crystal & symmetry & system & theory & remark & result \\
\hline
TaWMo$_{2}$Si$_{8}$ & No. 47 & - & PET-OMat-S (machine-learned potential) & - & lowest optical phonon frequency at Γ (imaginary shown as negative) 145.9 cm^-1 \\
Zr$_{3}$Sc$_{2}$Zn & No. 123 & - & PBEsol & - & lowest optical phonon frequency at Γ (imaginary shown as negative) 70.98 cm^-1 \\
Rh3CoGa2 & P-3m1 & - & PET-OMat-S (machine-learned potential) & - & lowest optical phonon frequency at Γ (imaginary shown as negative) 116.1 cm^-1 \\
Ca$_{2}$O$_{2}$Cl$_{3}$ & No. 12 & ε_[100] = -1%, uniaxial & MACE-MPA-0 (machine-learned potential) & doubtful: it relaxed to a cell whose proportions differ from the given one's by over 8% & lowest optical phonon frequency at Γ (imaginary shown as negative) 80.61 cm^-1 \\
Mg2CdZnTe4 & P3m1 & - & r2SCAN & - & lowest optical phonon frequency at Γ (imaginary shown as negative) 25.73 cm^-1; average lattice thermal conductivity at 300 K 5.264 W m⁻¹ K⁻¹; basal-plane (⊥ c) lattice thermal conductivity at T = 300 K 5.832 W m⁻¹ K⁻¹; lattice contribution to the c-axis thermal conductivity at 300 K 4.130 W m⁻¹ K⁻¹; Tr(κ$_{L}$)/3 at 300 K with zero isotopic mass variance 5.423 W m⁻¹ K⁻¹ \\
Li$_{4}$OI$_{2}$ & No. 139 & at the lattice parameters of Li$_{4}$OBr$_{2}$ & r2SCAN & - & lowest optical phonon frequency at Γ (imaginary shown as negative) 90.14 cm^-1; average ε$_{∞}$ 4.301; static refractive index n(0) averaged over directions 2.074; linear birefringence (e-ray index minus o-ray index) -0.002 \\
Sc$_{2}$Ru$_{3}$In & No. 65 & - & HSE06 & - & lowest optical phonon frequency at Γ (imaginary shown as negative) 99.67 cm^-1 \\
epsilon-Cu3Sn & Pmmn & +4.5% shear strain between [010] and [100] & PBEsol & - & lowest optical phonon frequency at Γ (imaginary shown as negative) 90.31 cm^-1 \\
ZrIrAuIn & No. 216 & - & r2SCAN & - & lowest optical phonon frequency at Γ (imaginary shown as negative) 44.80 cm^-1 \\
ZnCd2Al2Se6 & P1 & - & r2SCAN & - & lowest optical phonon frequency at Γ (imaginary shown as negative) 44.50 cm^-1; average ε$_{∞}$ 5.679; static refractive index n(0) averaged over directions 2.383 \\
LuAt$_{3}$ & No. 63 & - & r²SCAN+D3(BJ) & - & lowest optical phonon frequency at Γ (imaginary shown as negative) 20.12 cm^-1 \\
BiSbSTeSe & No. 8 & +1% (100) biaxial strain & r²SCAN+D3(BJ) & - & lowest optical phonon frequency at Γ (imaginary shown as negative) -30.97 cm^-1 \\
CaLaIn4 & Imm2 & -3% uniaxial strain along [100], other dimensions held & r2SCAN & - & lowest optical phonon frequency at Γ (imaginary shown as negative) 34.59 cm^-1 \\
wurtzite boron phosphide & - & (11-20) plane strained biaxially by +2.25%, remaining dimensions unchanged & r2SCAN & - & lowest optical phonon frequency at Γ (imaginary shown as negative) 226.2 cm^-1 \\
GaPOS$_{3}$ & No. 1 & [001] axis strained by +2.4%, remaining dimensions unchanged & PBEsol & - & lowest optical phonon frequency at Γ (imaginary shown as negative) 83.81 cm^-1; average ε$_{∞}$ 4.899; static refractive index n(0) averaged over directions 2.213 \\
MgY2Zn & P4/mmm & - & HSE06 & - & lowest optical phonon frequency at Γ (imaginary shown as negative) 107.5 cm^-1 \\